| Compound | Space group | Case | Method | Remark | Result | observed |
|---|---|---|---|---|---|---|
| orthorhombic Mo2Ni3Pt6W | Cmmm, orthorhombic | - | r²SCAN+rVV10 | - | formation energy -0.21 eV per atom | - |
| Pb4SSe3 | Imm2 | neutral Pb-on-Se antisite (site 2 of 2), 32-atom cell | GGA-PBEsol | - | mean outward shift of the defect site's first shell of neighbours 0.069 Å; largest shift of a host atom 0.117 Å | - |
| ilmenite-type ZnTiO3 | R-3 | Si substituting for Zn, 1 in 8 | SOGGA | - | theoretical widest gap near the Fermi level 2.729 eV; theoretical gap between filled and empty levels 0.000 eV | undoped ZnTiO3 (R-3): band gap 3.1 eV |
| trigonal GaIn7Se5Te3 | P3m1, trigonal | P at the Se position (site 2 of 5), on 1 of 15 sublattice sites | r²SCAN+D3(BJ) | - | lattice constant a 4.111 Å; lattice constant c 33.97 Å; mean distance from the doped site to its 3 nearest neighbours 2.522 Å; change in volume per atom -0.778 % | - |
| AgCu3Al12 | Fmmm | Fe substituting for Cu (next to 4 Ag and 8 Al), 1 in 6 | r²SCAN | - | lattice constant a 5.566 Å; lattice constant b 5.565 Å; lattice constant c 30.70 Å; mean distance from the doped site to its 12 nearest neighbours 2.686 Å; change in volume per atom -1.030 % | - |
| monoclinic GeS4Sc5Se | C2/m, monoclinic | - | GGA-PBEsol | - | formation energy -1.79 eV per atom | - |
| trigonal AsGa2InN2 | P3m1, trigonal | neutral Ga vacancy defect (next to 4 As), 48-atom host supercell | GGA-PBEsol | doubtful | net spin moment of the cell 0.333 μB; largest spin moment on one atom 0.048 μB | - |
| rhombohedral MgNi4O8 | R-3m, rhombohedral | Ag at the Ni position (site 2 of 2), on 1 of 8 sublattice sites | WC | doubtful: the moment doesn't fit the electron count, so bands are partly filled on this k-mesh | net spin moment of the cell 2.065 μB; largest spin moment on one atom 1.568 μB | - |
| Hf3Rh2NiInAl2 | Cm | neutral Hf-on-Al antisite, 27-atom cell, from the pure elements | GGA-PBEsol | - | formation energy 1.20 eV | - |
| cubic FeMgPtRh | F-43m, cubic | (110)-oriented surface, 8.6 Å thick film | r²SCAN | - | work function 4.43 eV | - |
| trigonal Au4Mg3Y2 | P-3m1, trigonal | (10-10)-oriented surface, 12.3 Å thick film | HSE | doubtful: the cell's symmetry or starting geometry may have kept it from a lower structure | work function 3.24 eV | - |
| monoclinic Cd2P4Sr3 | C2/m, monoclinic | (010)-oriented surface, 6.4 Å thick film | r²SCAN | doubtful: the cells may differ in a second way, such as a distortion that only some of them made, so their differences needn't come from the stated change | electron affinity 3.26 eV | - |
| orthorhombic Ga4PtY | Cmcm, orthorhombic | (110)-oriented surface, 8.1 Å thick film | PET-MAD-S 1.6 (machine-learned potential) | - | surface energy 1.23 J/m² | - |
| orthorhombic CdRaSb2Sr | Cmc21, orthorhombic | (010)-oriented surface, 9.4 Å thick film | LAK | doubtful: it includes the strain energy of another functional's geometry | surface energy 0.51 J/m² | - |
| tetragonal LaO4Sb | I41/a, tetragonal | (001)-oriented surface, 8.7 Å thick film | optB88-vdW | - | ionization potential 7.07 eV | - |
| rhombohedral Br6Cu2Mo | R-3, rhombohedral | 2D form, 2 layers thick | rVV10 | - | cleavage energy 0.35 J/m² | - |